Computed values

elementary step Mo(N(CH$_{3}$)$_{2}$)4* → Mo(CH$_{3}$NCH$_{2}$)(N(CH$_{3}$)$_{2}$)3* + H* on a CO-precovered (9.1 nm⁻²) Mo(110) slab, surface cell area 1.75 nm² | optB88-vdW//rev-vdW-DF2 (remark: the same calculation in rev-vdW-DF2 missed its lab check on clean surfaces' barriers; it binds differently on the clean surface) | transition-state destabilisation relative to the clean surface, both energies referenced to the gas (positive = less stable): 0.88 eV
CH$_{3}$CH$_{2}$OH(ads) → CH$_{3}$CH$_{2}$O(ads) + H(ads) on Ru(0001) at a CH$_{2}$CHCHCH$_{2}$ precoverage of 2.0 nm⁻², surface cell area 1.02 nm² | rev-vdW-DF2 (remark: this method missed its lab check on clean surfaces' barriers; it binds differently on the clean surface) | transition-state destabilisation relative to the clean surface, both energies referenced to the gas (positive = less stable): 0.02 eV
dissociation of adsorbed N$_{2}$H$_{4}$ into adsorbed NH$_{2}$NH and H on Ir(211) at an EtCp precoverage of 1.6 nm⁻², surface cell area 1.82 nm² | r²SCAN+rVV10//rev-vdW-DF2 (remark: the same calculation in rev-vdW-DF2 missed its lab check on clean surfaces' barriers; the clean surface's cell may differ in width) | transition-state destabilisation relative to the clean surface, both energies referenced to the gas (positive = less stable): 0.36 eV